formula, system, functional, remark, most stable defect charge state with the Fermi energy at the amorphous InGaZnO₄ valence-band edge [e], most stable charge state when EF lies at the CBM of a-InGaZnO₄ [e]
"missing O atom near the interface of amorphous SiO₂ with amorphous InGaZnO₄, atomistic model 2", 5.7 Å into the amorphous SiO2 from interface 1, r²SCAN, one site in one model; shallow levels aren't counted, 2, 0.00
O vacancy with added N near the amorphous Al₂O₃/amorphous InGaZnO₄ interface, 1.2 Å into the amorphous Al2O3 from interface 1, r²SCAN, one site in one model; shallow levels aren't counted; includes a wider rearrangement of the stack, 4, -1